Calculated properties

Mg2PuH7 (P41212, tetragonal) | r2SCAN | effective density of states in the valence band at 300 K 6.1e+20 cm^-3 | ΔE to next VB (same spin) 0.00 eV | energy offset to the valence-band maximum of the other spin channel 2.17 eV